With transition-state theory on ωB97M-V//r2SCAN+rVV10, we obtain for the ligand transfer F* + Zn(CH3)2 → CH3* + ZnF(CH3), which hands CH3 to a top Hf atom (originally bonded to 6 F) on amorphous HfF4 (1.39 nm² cell) (remark: r2SCAN+rVV10 missed its lab check on barriers; one site of one small amorphous model; the products lie above the transition state) a log10 of the rate per empty site in s⁻¹ for gas-phase reactant at 1 Torr crossing the barrier at 250 °C of 4.0, a log10 of the rate per empty site in s⁻¹ for gas-phase reactant at 1 Torr crossing the barrier at 350 °C of 3.5, a log10(k/s⁻¹) from the start of the reaction path at 150 °C of 11.7, a log10(k/s⁻¹) from the start of the reaction path at 250 °C of 11.8 and a log10(k/s⁻¹) from the start of the reaction path at 350 °C of 11.9.

With RPBE, we obtain for Bi at the fcc Cu Σ7(111) twist grain boundary (1.16 nm² per solute atom) (remark: the same calculation in r2SCAN missed its lab check) an E_seg,min (from a bulk Cu substitutional site, negative if bound) of -0.45 eV.